When NaSCN [Pnma] is calculated with derived from diffusion Monte Carlo on cohesion (with LDA's fixed nodes) and from the RPA on formation and cohesion (on r²SCAN's orbitals), the RPA underestimate of E_coh is 0.22 eV per atom.
When matlockite-type CaHBr is calculated with derived from diffusion Monte Carlo on cohesion (with LDA's fixed nodes) and from the RPA on formation and cohesion (on r²SCAN's orbitals), the RPA underestimate of E_coh is 0.24 eV per atom.
We ran derived from diffusion Monte Carlo on cohesion (with LDA's fixed nodes) and from the RPA on formation and cohesion (on r²SCAN's orbitals) on Ba6N3Br2F [C2/m] and found that its RPA underestimate of E_coh is 0.08 eV per atom.
When Ba2Sb2O7 [Imma] is calculated with derived from diffusion Monte Carlo on cohesion (with LDA's fixed nodes) and from the RPA on formation and cohesion (on r²SCAN's orbitals), the RPA underestimate of E_coh is 0.31 eV per atom.
We ran derived from diffusion Monte Carlo on cohesion (with LDA's fixed nodes) and from the RPA on formation and cohesion (on r²SCAN's orbitals) on (C4H4N2)(C2I2) [P-1] and found that its RPA underestimate of E_coh is 0.28 eV per atom.